Calculated properties

Formula; System; Functional; Remark; r(Cl–Si) for the newly formed bond, product [Å]; r(C–O) for the newly formed bond, product [Å]
amorphous SiO2 with 1.4 free OH per nm²; ligand transfer O* + CH3COCl → O-CO(CH3)* + Cl*, which hands Cl to a top Si atom (originally bonded to 4 O), 1.45 nm² cell; r2SCAN+rVV10; "one patch of a glass that a learned potential made; the site is in a strained three-membered ring; the surface is metastable, as it has a lower form"; 2.07; 1.36